DFT results

Task: estimate the r²SCAN+rVV10 result for C₂₂H₂₆F₆N₆O₈PtS₂ [P1̄].
Answer: number of 2p electrons per carbon atom in filled states 2.6, band center ε_2p − E_VBM of occupied C states -5.33 eV, number of 2p electrons per oxygen atom in filled states 4.6, band center ε_2p − E_VBM of occupied O states -4.02 eV, number of 3p electrons per sulfur atom in filled states 1.4 and band center ε_3p − E_VBM of occupied S states -6.79 eV